Calculated properties

When CuBi$_{2}$CrO$_{6}$ (copper bismuth chromium oxide) (C2/m) is calculated with DFT-HSE06, the maximum site-projected spin moment is 1.828 μB. When Mg$_{3}$Cu$_{2}$ZnO$_{6}$ (magnesium copper zinc oxide) (Pm) is calculated with r²SCAN+rVV10 (remark: doubtful), the maximum site-projected spin moment is 0.178 μB. When Sm$_{3}$YO$_{4}$Br$_{4}$ (I4mm) is calculated with DFT-HSE06 (remark: doubtful: it relaxed to a cell whose proportions differ from the given one's by over 8%), the maximum site-projected spin moment is 4.890 μB and the energy of mixing ΔE$_{mix}$ (reference states: SmOBr and YOBr, both in space group P4/nmm) is 1.314 meV per atom. We ran WC on Na2AuCoO4 (Cm) and found that its maximum site-projected spin moment is 1.523 μB.